Task: estimate the r2SCAN meta-GGA result for Mg3Nb2N5 (#12).
Answer: V/N 10.3 Å^3/atom